Calculated properties

Compound & Symmetry & Case & Theory & Remark & Principal ¹⁷⁷Hf hyperfine value (smallest in size) [MHz] & Principal ¹⁷⁷Hf hyperfine value (middle in size) [MHz] & Principal ¹⁷⁷Hf hyperfine value (largest in size) [MHz] \\
\hline
ordered Hf$_{0.5}$Zr$_{0.5}$O$_2$ & Pc, #7 & V$_{O}$-C$_{O}$, polar orthorhombic phase, Hf and Zr in alternate (001) planes, charge +1, spin 1/2, on the O site with 2 Hf and 2 Zr at a mean 2.19 Å and the O site with 2 Hf and 2 Zr at a mean 2.19 Å, about C1 symmetry, nucleus: Hf with 5 O at 2.04 to 2.20 Å and 1 C at 2.19 Å, 2.19 Å from the atom with the most spin & DFT-HSE06 & this charge is never the stable one; the isotropic part lacks core polarization & -20.2 & -22.5 & -23.4 \\
monoclinic HfO$_2$ & - & H$_{i}$-Al$_{Hf}$, charge -1, spin 1/2, about C1 symmetry, nucleus: Hf with 7 O at 2.07 to 2.23 Å, 3.26 Å from the atom with the most spin & DFT-HSE06 & hardly checked against measurements for such a metal; this charge is never the stable one; the orbital term is left out, and may be large; the isotropic part lacks core polarization & -7.45 & -21.8 & -23.4 \\